Relaxed structures from a DFT study of a recoiling Hf atom in HfO2; monoclinic baddeleyite structure, axes a < b < c, β = 99°, bonded to 7 O, 192-atom cell at 0 K, 47° from pointing at a bonded neighbour, on a line that passes 0.8 Å from the O atom 3.5 Å ahead

They can include metastable forms, forms that only their symmetry keeps from distorting, and reference structures, such as a clean host or a free molecule. Many lattices were held, and may come from another functional. Learned potentials proposed many of the starting structures, and made any amorphous part.

A supercell after a recoil (64 Hf and 128 O atoms), relaxed in r2SCAN:
192
Lattice="8.4685 0 10.3744 6.806 -5.1587 -10.4056 10.183 10.3175 -0.0208" pbc="T T T"
Hf 15.715 4.928 -9.395
Hf 12.546 2.206 -8.896
Hf 7.502 -2.876 -8.742
O 9.265 -1.811 -8.694
O 14.199 3.526 -8.59
O 5.744 -3.88 -8.035
O 10.994 1.218 -7.904
O 16.515 3.731 -7.893
O 11.539 -1.252 -7.728
O 13.36 1.64 -7.053
O 8.175 -3.274 -6.929
Hf 9.883 -2.411 -6.73
Hf 15.136 2.747 -6.706
Hf 12.156 0.154 -6.27
O 8.841 -0.76 -6.083
O 13.778 4.321 -6.103
O 19.101 4.29 -6.089
O 13.868 -0.917 -6.008
O 10.564 -3.836 -5.291
O 10.586 1.222 -5.31
O 15.7 1.237 -5.343
O 15.382 6.597 -5.167
O 11.094 -1.375 -5.083
O 6.042 -1.33 -5.116
O 10.927 3.599 -4.989
O 15.955 3.678 -5.047
O 12.905 0.847 -4.395
O 12.604 5.909 -4.372
O 7.762 0.763 -4.336
Hf 19.47 4.978 -4.306
Hf 14.599 4.959 -4.193
Hf 9.507 -0.273 -4.133
Hf 14.616 -0.253 -4.132
O 17.81 5.893 -4.1
Hf 6.567 -2.857 -3.712
Hf 11.694 -2.827 -3.663
Hf 6.623 2.312 -3.708
Hf 16.797 2.348 -3.718
Hf 11.722 2.309 -3.647
Hf 11.715 7.593 -3.649
O 8.37 -1.824 -3.477
O 8.362 3.296 -3.495
O 18.578 3.328 -3.453
O 3.276 -1.757 -3.42
O 13.434 -1.731 -3.392
O 13.384 3.448 -3.415
Hf 8.754 5.166 -2.971
O 10.158 -3.948 -2.685
O 5.058 1.235 -2.706
O 10.146 1.212 -2.689
O 15.243 1.233 -2.737
O 15.183 6.362 -2.666
O 10.213 6.489 -2.589
O 5.558 -1.252 -2.509
O 10.654 -1.275 -2.494
O 15.774 -1.257 -2.517
O 15.748 3.897 -2.506
O 20.887 3.824 -2.421
O 10.53 3.945 -2.36
O 12.488 -3.509 -1.763
O 12.458 1.708 -1.767
O 17.514 1.747 -1.744
O 7.321 1.762 -1.745
O 12.471 6.918 -1.745
O 17.436 6.989 -1.674
Hf 9.038 -2.397 -1.555
Hf 14.199 2.783 -1.56
Hf 19.23 2.803 -1.552
Hf 14.204 -2.394 -1.539
Hf 9.125 2.62 -1.484
Hf 14.21 7.942 -1.526
Hf 6.181 0.199 -1.094
Hf 11.333 0.165 -1.085
Hf 16.384 0.176 -1.098
O 8.045 4.394 -1.092
Hf 16.352 5.374 -1.126
Hf 21.431 5.356 -1.115
Hf 11.376 5.366 -1.031
O 7.956 -0.78 -0.883
O 18.164 -0.815 -0.878
O 18.152 4.385 -0.877
O 13.014 -0.907 -0.826
O 2.902 -0.808 -0.848
O 23.165 4.22 -0.766
O 13.049 4.285 -0.82
O 14.858 -3.903 -0.195
O 4.634 1.347 -0.095
O 9.763 1.282 -0.086
O 14.821 1.305 -0.141
O 19.908 1.33 -0.13
O 9.741 6.498 -0.078
O 14.801 6.486 -0.102
O 19.914 6.515 -0.107
O 10.357 8.967 0.015
O 15.316 -1.387 0.081
O 5.167 -1.322 0.103
O 10.205 -1.295 0.07
O 5.186 3.847 0.073
O 15.344 3.8 0.078
O 10.193 3.774 0.157
O 20.422 3.859 0.23
O 7.007 6.042 0.7
O 12.06 0.83 0.805
O 6.934 0.852 0.811
O 22.204 5.996 0.842
O 17.059 0.731 0.863
O 1.822 0.775 0.854
O 12.021 5.899 0.868
O 17.038 5.928 0.872
Hf 8.63 -0.184 1.045
Hf 13.785 -0.257 1.064
Hf 18.806 -0.272 1.057
Hf 3.568 -0.225 1.098
Hf 8.734 4.942 1.085
Hf 13.795 4.922 1.091
Hf 18.712 4.896 1.075
Hf 10.822 -2.615 1.478
Hf 10.916 2.335 1.535
Hf 15.943 2.329 1.47
Hf 5.769 2.369 1.525
Hf 10.904 7.515 1.541
Hf 15.931 7.539 1.496
O 17.767 3.231 1.645
O 7.538 -1.773 1.708
O 7.513 3.451 1.702
O 12.674 8.486 1.691
O 12.547 -1.705 1.751
O 12.644 3.389 1.77
O 4.206 1.246 2.502
O 9.319 1.227 2.477
O 14.403 1.221 2.463
Hf 21.621 5.051 2.541
O 9.291 6.319 2.508
O 19.594 6.263 2.511
O 14.457 6.35 2.487
O 9.796 -1.258 2.685
O 14.883 -1.26 2.673
O 9.821 3.866 2.716
O 14.959 3.878 2.669
O 14.919 9.081 2.667
O 20.005 3.846 2.786
O 6.521 1.73 3.375
O 11.636 1.729 3.422
O 11.599 6.872 3.419
O 21.773 6.86 3.367
O 16.657 7.021 3.42
O 16.602 1.814 3.48
Hf 13.392 -2.466 3.682
Hf 18.36 2.674 3.685
Hf 8.246 2.772 3.657
Hf 13.38 2.782 3.662
Hf 13.336 7.962 3.677
Hf 18.355 8.086 3.653
O 17.581 4.565 3.957
Hf 15.688 5.349 4.04
Hf 5.298 0.242 4.125
Hf 10.491 0.21 4.123
Hf 15.519 0.16 4.097
Hf 10.469 5.332 4.115
O 7.101 -0.743 4.344
O 12.176 -0.897 4.359
O 12.203 4.283 4.361
Hf 19.759 5.297 4.589
O 13.96 1.307 5.065
O 8.907 1.356 5.065
O 13.954 6.501 5.082
O 14.538 3.813 5.246
O 18.761 6.801 5.223
O 9.414 -1.231 5.305
O 9.387 3.81 5.299
O 14.593 9.004 5.284
O 11.21 0.849 6.01
O 6.115 0.913 5.984
O 11.178 5.96 6.028
O 16.182 5.964 5.956
Hf 12.915 -0.253 6.237
Hf 12.942 4.962 6.218
Hf 7.813 -0.158 6.261
Hf 10.056 2.382 6.68
Hf 15.051 7.608 6.657
O 11.797 3.417 6.938
O 16.828 8.632 6.978
O 8.492 1.275 7.646
O 13.562 6.404 7.715
O 14.091 3.921 7.847
O 19.131 9.113 7.864
O 16.032 6.669 8.41
O 10.774 1.781 8.608
Hf 12.5 2.794 8.834
Hf 17.616 8.03 8.867
Hf 9.666 0.245 9.271
Hf 14.593 5.359 9.286
